Calculated properties

a-InGaZnO4 (cooling rate 3 K/ps), O atom (bonded to 3 Ga; 3.94 Å from the defect) at interstitial H (charge +1; as a hydroxyl; nearest metals Ga at 2.3 Å, Zn at 2.4 Å, Zn at 2.5 Å, Ga at 2.6 Å and Zn at 3.2 Å); HSE06 on r2SCAN geometries (remark: such values missed their lab check; a learned potential made the glass); ¹⁷O QCC (C_Q): 5.36 MHz